| Crystal | System | Theory | Remark | Result |
|---|---|---|---|---|
| surface reaction Rh(cyclo[C(CHCH3)CHCHCHCH])(chd)(ads) → Rh(chd)(ads) + cyclo[C(CHCH3)CHCHCHCH](ads) on Rh(100) | chd: 1,3-cyclohexadiene | optB88-vdW//rev-vdW-DF2 | the same calculation in rev-vdW-DF2 missed its lab check; a bond is so stretched that an adsorbate may be little more than its pieces; an adsorbate's ring lies on the surface, and has nearly left its metal; the barrier may be far too high, as the path may not begin at the reactant's lowest pose; the path may not begin at the reactant's pose; DFT didn't follow the whole path | activation barrier relative to the adsorbed reactant 0.43 eV |
| reaction Ir(CH2CHCHCH2)(Cp)* → Ir(CH2CHCCH2)(Cp)* + H* on Ir(111) precovered with 7.4 O per nm² | surface cell area 1.61 nm² | RPBE//rev-vdW-DF2 | the reactant is unbound in this method, so this means little | activation barrier relative to the adsorbed reactant 0.69 eV |
| elementary step CH3OH* → CH2OH* + H* on EtCp-covered Ru(10-15) (1.8 EtCp nm⁻²) | surface cell area 1.69 nm² | RPBE//rev-vdW-DF2 | - | activation barrier relative to the adsorbed reactant 0.71 eV; transition-state energy relative to the separately adsorbed products 1.00 eV |
| the reaction (CH3)3CNH2* → CH3C(CH2)(CH3)NH2* + H* on Mo(110) precovered with 8.0 Cl per nm² | 1.12 nm² cell | RPBE//rev-vdW-DF2 | the layer rearranges into a higher form than its reference, and a lower one may exist; the barrier may be too high, as the path starts above the reactants' lowest state; the reactant is unbound in this method, so this means little | activation barrier relative to the adsorbed reactant 1.94 eV |